Computed values

Task: estimate the DFT (LDA) result for FeB-type TiSi.
Answer: near-Fermi-level density of states (DOS, window half-width ≈ 0.2 eV) 0.300 states/eV per atom

Task: estimate the DFT (r2SCAN) result for HfNb₃N₄ (space group Imm2, no. 44).
Answer: near-Fermi-level density of states (DOS, window half-width ≈ 0.2 eV) 0.339 states/eV per atom